DFT results

Compound & Case & Theory & Remark & ¹¹⁵In C_Q [MHz] \\
\hline
low-density amorphous InGaZnO4 (4.75 g/cm³) & In atom (bonded to 4 O and 1 H; to 6 O without the defect; 2.17 Å from the defect) at an O vacancy holding two H (charge 0; as two H on metals; the missing O was bonded to 2 In and 1 Ga; nearest metals Ga at 1.9 Å, In at 2.3 Å, In at 2.3 Å, In at 3.5 Å and Zn at 4.0 Å) & LAK on r²SCAN geometries & such values missed their lab check, which had only other elements; a learned potential made the glass & 475 \\
amorphous In2O3 & In atom (bonded to 5 O; 2.69 Å from the defect) at interstitial H (charge +1; as a hydroxyl; nearest metals In at 2.5 Å, In at 2.5 Å, In at 2.7 Å, In at 2.8 Å and In at 2.9 Å) & LAK on r²SCAN geometries & such values missed their lab check, which had only other elements; a learned potential made the glass; the sign means little, as η is near 1 & 126 \\
amorphous In-Ga-Zn oxide (In:Ga:Zn = 5:1:3) & In atom (bonded to 6 O; 3.35 Å from the defect) at interstitial H (charge +1; as a hydroxyl; nearest metals In at 2.6 Å, Zn at 2.6 Å, In at 2.6 Å, In at 2.6 Å and In at 2.7 Å) & LAK on r²SCAN geometries & such values missed their lab check, which had only other elements; a learned potential made the glass & 255 \\